tetragonal Y-Au-Bi compound Y2Au2Bi (100) (P4/mbm), 11.8 Å film; r2SCAN; work function 3.6 eV
CuPd6AuSn4 (P-3m1), (10-10) surface, 3.9 Å film; PBEsol; work function 4.5 eV
Pt4SSe4Te3 (Pm), sheet, 1 layer; HSE06+D3(BJ) (remark: doubtful); ionization potential 5.0 eV
monoclinic strontium copper nickel fluoride SrCuNiF6 (100) (C2), 5.4 Å film; PBEsol (remark: doubtful: two programs disagree under PBEsol); calculated band gap 0.3 eV
monoclinic Se2 Te1 (C2), isolated sheet, 2 layers; HISS; electron affinity 3.5 eV
monoclinic potassium indium phosphide KInP (C2/m), neutral Li interstitial, 36-atom cell, from the pure elements; PBEsol (remark: doubtful); formation energy 0.6 eV
Fe-Co compound Fe3Co4, (001) surface slab, about 10 Å thick ({100} on the underlying cubic axes), with Pd for the outermost Co; WC; density of states within about 0.2 eV of the Fermi level 0.701 states/eV per atom; spin polarisation near the Fermi level -58.08 %; largest spin moment on one atom 2.941 μB
cubic lanthanum samarium nitride LaSm3N4 (Pm-3m); PBEsol; volume 16 Å³ per atom
trigonal Hg1 Se2 Te2 Zn3 (P3m1), Mg substitutional on Zn (next to 4 Se), 1 in 12; LDA; calculated gap between filled and empty levels 0.000 eV
vanadium diboride, (10-11) surface slab, about 8 Å thick, with Hf for the outermost V; mBEEF; density of states within about 0.2 eV of the Fermi level 0.312 states/eV per atom
hexagonal cesium scandium sulfide CsScS2 (P63/mmc); PBEsol; elastic constant C33 110.6 GPa; elastic constant C44 29.65 GPa; Poisson's ratio (Hill average) 0.248; longitudinal speed of sound in a polycrystal 4.762 km/s; transverse speed of sound in a polycrystal 2.756 km/s; elastic Debye temperature 312.3 K
Zn2Ga2Al3 (C2/m), (100) surface, 17.1 Å film; BLYP (remark: doubtful: it includes the strain energy of another functional's geometry); surface energy 0.3 J/m²
orthorhombic Ti-Mo-Rh compound Ti4MoRh11 (Ama2), far pair; HSE06; density of states within about 0.4 eV of the Fermi level 0.612 states/eV per atom
C54-titanium disilicide, Cd substitutional on Ti, 1 in 12; r2SCAN; density of states within about 0.4 eV of the Fermi level 0.344 states/eV per atom
orthorhombic V-Mo compound VMo2 (010) (Cmcm), 6.5 Å film; LDA; work function 4.9 eV
rhombohedral P1 S3 Zn1 (R-3), isolated sheet, 2 layers; BEEF-vdW; electron affinity 4.4 eV